Au2RbPSe4 [I222], (0 0 1) surface plane, 13.1 Å film
functional: TM
remark: doubtful: it includes the strain energy of another functional's geometry
surface energy: 0.19 J/m2

Pd2ZrSr [P4/mmm], (1 1 0) surface plane, 7.2 Å film
functional: DFT (PBEsol)
surface energy: 0.96 J/m2

MoTi4N4 [I4/m], (1 0 0) surface plane, 13.2 Å film
functional: PET-MAD-S 1.6 (machine-learned potential)
surface energy: 2.50 J/m2

Ni3Nb [Pmmn], (0 0 1) surface plane, 9.0 Å film
functional: DFT (PBEsol)
surface energy: 2.75 J/m2

TiV2 [P63/mmc], (10-10) surface, 8.7 Å film
functional: MEAM (force field)
surface energy: 2.79 J/m2

InCu3Au2 [P-62m], (10-10) surface plane, 4.2 Å film
functional: PET-OMat-S (machine-learned potential)
surface energy: 1.04 J/m2

GaCuBeSe3 [Cm], (0 1 0) surface plane, 5.7 Å film
functional: DFT (PBEsol)
surface energy: 0.48 J/m2

Pd7Sc3 [C2/m], (1 0 0) surface plane, 7.0 Å film
functional: hybrid DFT (HSE06)
remark: doubtful: it includes the strain energy of another functional's geometry
surface energy: 1.48 J/m2